Simulation summary

1. Tl2O, sheet, two layers, parallel, Tl over O: GGA-PBEsol VBM depth below vacuum 4.88 eV
2. titanium disulfide, 2D slab, double layer, interlayer rotation 180°, S at the Ti top site: vdW-DF2 calculated band gap 0.27 eV